First-principles data

[rMS-RPBEl] orthorhombic Ru2PtPdNi4 (Pmm2), on the lattice of Fe2PtPdNi4: density of states N(E) averaged over approximately EF ± 0.2 eV = 1.565 states/eV per atom
[hybrid DFT (HSE06)] cubic IrAl2 (Fm-3m): density of states N(E) averaged over approximately EF ± 0.2 eV = 0.357 states/eV per atom, mean Fermi speed = 10.11 10⁵ m/s
[OFR2] tetragonal CeAu2Ga2 (I4/mmm) (remark: doubtful): density of states N(E) averaged over approximately EF ± 0.2 eV = 0.897 states/eV per atom, maximum atom-resolved spin moment = 0.854 μB
[BLYP] tetragonal CrRh4 (I4/m), -3% biaxial strain in the (001) plane: density of states N(E) averaged over approximately EF ± 0.2 eV = 1.039 states/eV per atom, spin polarization near the Fermi level = 23.59 %, maximum atom-resolved spin moment = 2.069 μB